Calculated properties

Within HSE06, Bi2TeO6 in Cmce is found to have a calculated energy gap of 2.94 eV.